DFT results

Calculations on the (11-26) twin boundary in WC-type TaN with RPBE (remark: not checked against measurements) yield a γGB of 2.309 J m⁻².

With DFT (r2SCAN), we obtain for the Σ99 (771)[1-10] symmetric tilt grain boundary in diamond-cubic Si (remark: not checked against measurements; a lower structure may exist; may depend on the cell's size) a γGB of 0.513 J m⁻² and a V_exc/A of 0.00 Å.

Calculations on [1-210]-tilt (30-32) symmetric grain boundary in hexagonal close-packed zirconium with RPBE (remark: the same calculation in r2SCAN missed its lab check; a lower structure may exist; may depend on the cell's size) yield a γGB of 0.502 J m⁻².

Calculations on the (-9 3 4)/(7 -1 -16) asymmetric GB (θ = 59°) of MoSi2 (C11b) with DFT (r2SCAN) (remark: not checked against measurements) yield a γGB of 2.32 J m⁻².

With DFT (PBEsol), we obtain for the asymmetric 40.5° grain boundary (5 -14 3)/(-5 -13 6) (Σ23) in fcc Ag (remark: not checked against measurements) a γGB of 0.72 J m⁻².

With DFT (r2SCAN), we obtain for the asymmetric 21.8° grain boundary (1 -5 3)/(1 -17 5) (Σ21) in fcc Ir (remark: not checked against measurements) a γGB of 1.73 J m⁻².

Calculations on the Σ39 (752)[-111] symmetric tilt grain boundary in CsCl-type NiAl with DFT (r2SCAN) (remark: not checked against measurements) yield a γGB of 1.225 J m⁻² and an excess volume divided by interface area, δV of 0.26 Å.

Calculations on the asymmetric 44.4° grain boundary (1 -11 5)/(-1 -1 1) (Σ21) in bcc W with DFT (r2SCAN) (remark: not checked against measurements) yield a γGB of 2.82 J m⁻².

Calculations on the Σ65 (970)[001] symmetric tilt grain boundary in bcc Ta with DFT (r2SCAN) (remark: this method missed its lab check) yield a γGB of 0.947 J m⁻² and an excess volume divided by interface area, δV of 0.13 Å.

With DFT (r2SCAN), we obtain for the Σ5 (001) twist grain boundary in CsCl-type RhAl (remark: not checked against measurements) a γGB of 1.664 J m⁻² and an excess volume divided by interface area, δV of 0.51 Å.

With DFT (r2SCAN), we obtain for the Σ9 (221)[1-10] symmetric tilt grain boundary in bcc Mo (remark: this method missed its lab check) a γGB of 2.258 J m⁻² and an excess volume divided by interface area, δV of 0.25 Å.

Calculations on the Σ49 (853)[-111] symmetric tilt grain boundary in fcc Al with DFT (PBEsol) (remark: the same calculation in r2SCAN missed its lab check) yield a γGB of 0.572 J m⁻².

With RPBE, we obtain for the asymmetric 52.2° grain boundary (5 -11 3)/(-5 -9 7) (Σ31) in fcc Rh (remark: not checked against measurements) a γGB of 1.2 J m⁻².

With RPBE, we obtain for the Σ7 (321)[-111] symmetric tilt grain boundary in bcc Fe (remark: the same calculation in r2SCAN missed its lab check) a γGB of 1.401 J m⁻².

Calculations on the asymmetric 61.9° grain boundary (1 -5 5)/(-7 -1 1) (Σ17) in L12 Al3Lu with DFT (PBEsol) (remark: not checked against measurements; may depend on the cell's size) yield a γGB of 0.74 J m⁻².

With DFT (PBEsol), we obtain for the Σ51 (551)[1-10] symmetric tilt grain boundary in fluorite NiSi2 (remark: not checked against measurements) a γGB of 0.731 J m⁻².